Computed values

We ran r2SCAN+rVV10 on Ag2CdI4 (space group I-42m) and found that its B/G is 3.49, its speed of sound (longitudinal) is 2.15 km/s, its transverse elastic wave velocity v_t is 0.98 km/s, its average elastic wave velocity v_m is 1.10 km/s, its Θ_D is 99 K and its κ_ph,min is 0.21 W/m·K.